Computed values

Within r2SCAN+rVV10, Cu2SnTe3 (space group Imm2) is found to have a 1D u$_{rms}$(Cu) at 298 K of 0.132 Å, a 1D u$_{rms}$(Sn) at 298 K of 0.113 Å and a 1D u$_{rms}$(Te) at 298 K of 0.111 Å.